| Formula | Symmetry | Case | Theory | Remark | Result |
|---|---|---|---|---|---|
| HgNO3I | Pnma, orthorhombic | neutral lithium interstitial defect, 48-atom cell, from the pure elements | r²SCAN+rVV10 | doubtful: a missing or small moment may come from starting with too little spin, or none | formation energy -1.49 eV |
| Mg2Pd3Si | R-3m | neutral Pd-on-Si antisite, 24-atom cell | GGA-PBEsol | - | density of states N(E) averaged over approximately EF ± 0.4 eV 0.356 states/eV per atom |